Ni3Nb(PO4)4 (Pm, No. 6) by r2SCAN+U -> magnetisation 0.21 T, spin polarisation at Fermi level 100 %
CsPTeO5 (P-1, No. 2) by r2SCAN -> energy above hull 0.0 meV/atom, cohesive energy 4.51 eV/atom, density 4.21 g/cm³, formation energy with spin-orbit coupling -1.931 eV/atom
AlCr2S4 (Fd-3m) by r2SCAN -> plasma frequency 2.57 eV, rms Fermi velocity 3.27 ×10⁵ m/s, resistivity times mean free path 25.9 ×10⁻¹⁶ Ω m², spin polarisation of current 67 %
K5AgI6 (C2/m) by r2SCAN+rVV10 -> nearest neighbours (Ag–I) 3.15 Å, nearest neighbours (K–I) 3.42 Å
scandium titanium niobium nitride (Sc2TiNbN4) (P2/m, No. 10) by r2SCAN -> mean Bader charge (Sc) 1.79 e, mean Bader charge (Ti) 1.86 e, mean Bader charge (Nb) 1.98 e, mean Bader charge (N) -1.85 e
Cs2TiS3 (Cmcm) by r2SCAN with spin–orbit coupling -> r2SCAN gap with the coupling 1.55 eV
Mg-Hf-Au compound MgHfAu2 (P4/mmm, No. 123) by r2SCAN -> net magnetic moment 0.1 μB per atom
tantalum vanadium carbide (Ta5VC6) (C2/m, No. 12) by r2SCAN -> sizes of spin moments (with spin-orbit coupling, V) 1.11 μB
Hf-Ir-Pt compound HfIrPt (Cmcm, No. 63), recoil-free γ-ray resonance absorption by iridium-193 by r2SCAN -> isomer shift against Ir metal (Ir) 0.54 mm/s
KCo(CO3)(PO4) (P-1) by r2SCAN+U -> magnetisation 0.087 T
PmGdO2I2 (P4mm, No. 99) by HSE06 (remark: 4f levels left out) -> theoretical least direct gap 4.59 eV, theoretical band gap with spin-orbit coupling 4.13 eV
W-Pt-Cu compound WPt6Cu (P4/mmm, No. 123) by r2SCAN -> colour CIELAB (L*) 87, colour CIELAB (a*) 0.00, colour CIELAB (b*) 4, colour CIELAB (C*) 4
CoMn2TiO6 (R3) by r2SCAN+U -> site moments (Co) -2.57 μB, site moments (Ti) 0.04 μB
Mg-Au-Ga compound Mg3Au4Ga2 (C2/m, No. 12) by r2SCAN -> resistivity times mean free path along worst axis 13.9 ×10⁻¹⁶ Ω m²
Zn-Ga-Al compound ZnGa12Al6 (R-3, No. 148) by r2SCAN -> permittivity at 633 nm (ε1) -52, permittivity at 633 nm (ε2) 24
Sr-Mg-Zn-Al compound SrMgZnAl2 (Imm2, No. 44) by r2SCAN -> reflectance (450 nm) 55 %, reflectance (550 nm) 62 %, reflectance (633 nm) 60 %, reflectance (650 nm) 58 %